Calculated properties

Mg3TaAu4 [P4/mmm]; SCAN; formation energy per atom -0.58 eV atom⁻¹
Ge2SnC2 [Ima2]; PET-MAD-S 1.6 (machine-learned potential); atomic volume 16.5 Å3/atom
As2Se3 [P-3m1]; LDA; C33 56.17 GPa; C44 9.60 GPa; Poisson's ratio (Voigt–Reuss–Hill average) 0.301 [experimental value: As2Se3 (amorphous): Poisson's ratio = 0.294 (298 K)]
VWSiC3 [P3m1]; PET-MAD-S 1.6 (machine-learned potential); minimum optical phonon frequency ω_min at the Γ point (imaginary modes negative) 109.2 cm^-1
Ta5Nb2 [I4/mmm], -1.5% isotropic strain within the (001) plane; r2SCAN; ε_⊥ (normal to the (001) plane) 1.670 %
HfNbGaC [P-6m2]; AM05; formation energy per atom -0.73 eV atom⁻¹
Co5Pt4Ni [P3m1]; PBEsol; maximum atom-resolved spin moment 1.931 μ_B
HgCdS2 [R3m]; r2SCAN; electron effective mass m* 0.06 m_0
CoCuAs [F-43m]; HSE06 (remark: doubtful: a missing or small moment may come from starting with too little spin, or none); average DOS within approximately ±0.2 eV of the Fermi level 0.589 states/eV per atom; average Fermi velocity 6.848 10⁵ m/s
PtMg7 [Fm-3m]; SevenNet-l3i5 (machine-learned potential); G_VRH 14.32 GPa; Young's modulus (Voigt–Reuss–Hill average) 39.70 GPa; C11 71.55 GPa; C12 51.49 GPa; C44 18.18 GPa; Poisson's ratio (Voigt–Reuss–Hill average) 0.386
CaLaAuZn [F-43m]; PBEsol (remark: without LO-TO splitting); highest optical phonon frequency at Γ 174 cm^-1
ordered Mg0.5Cd0.5Se [P4/mmm]; r2SCAN; average DOS within approximately ±0.2 eV of the Fermi level 0.062 states/eV per atom
CClN [R3m]; rVV10; minimum optical phonon frequency ω_min at the Γ point (imaginary modes negative) 136.2 cm^-1
CoAg3Cu4 [P2/m]; EAM (force field) (remark: without LO-TO splitting); highest optical phonon frequency at Γ 235 cm^-1
ZrSn2S4Se2 [Cm], uniaxial [010] strain of +2.4%, laterally clamped; TASK (remark: doubtful); orientationally averaged effective hole mass (harmonic average) 0.535 m_0
AgCuCoSn [Pmmm], shear strain of +3% between the [010] and [100] directions; PET-OMAD-S (machine-learned potential); minimum optical phonon frequency ω_min at the Γ point (imaginary modes negative) 84.74 cm^-1